DFT results

DFT (r2SCAN) gives FeIrB4 (Pmm2) an E_form of -0.12 eV per atom.